Computed values

* MoTe₂, Te-site Sb in a sheet, Sb doping level: 7.14%: HSE06 (remark: doubtful) work function 5.05 eV
* C40 NbSi2 [P6222], (0001) surface, 6.6 Å film: PBEsol work function 4.15 eV [expt.: NbSi2 (P6222): work function = 4.34 eV]
* N₂ScTi(010) slab [Pmmn, no. 59], 4.4 Å thick film: PBE work function 2.26 eV
* Ti2CN [P4/mmm], (110) surface, 4.3 Å film: PBEsol work function 3.39 eV
* HfMoSi(001) slab [Pnma, no. 62], 12.2 Å thick film: PBEsol work function 4.35 eV
* ordered Ta₀.₅Nb₀.₅N(100) slab [Imm2, no. 44], 7.4 Å thick film: rev-vdW-DF2 work function 4.47 eV
* CHfNZr(112̄0) slab [R3m, no. 160], 9.7 Å thick film: PBEsol work function 3.26 eV
* Ta, (110) thin film, thickness: approx. 14 Å: PBEsol work function 4.83 eV
* PdPtW(100) slab [Imm2, no. 44], 5.5 Å thick film: PBE work function 4.89 eV
* HfS₂Te₂Zr, two-dimensional structure: PBE work function 4.92 eV
* L21 MnNi₂Sn(110) slab, 4.2 Å thick film: PBEsol work function 4.44 eV
* AlB₂N₂P(100) slab [Imm2, no. 44], 4.0 Å thick film: PBEsol work function 4.73 eV
* CSTa₂, (112̄0) thin film, film thickness ~8 Å, plane indexed on the ordered lattice: PBE work function 4.03 eV
* rock-salt TiN [Fm-3m], (001) surface, 8.5 Å film: PBEsol work function 2.88 eV [expt.: TiN (Fm-3m): work function = 4.7 eV]
* MoSi₆W₂(001) slab [Immm, no. 71], 9.7 Å thick film: LDA work function 4.90 eV
* CMo, (112̄0) thin film, about 7 Å thick, with germanium in place of the outermost carbon: PBE work function 4.68 eV